trigonal HfZrCTe (space group No. 164), (11-20) surface, 8.7 Å thick film by MS1 => density of states within about 0.2 eV of the Fermi energy 0.561 states/eV per atom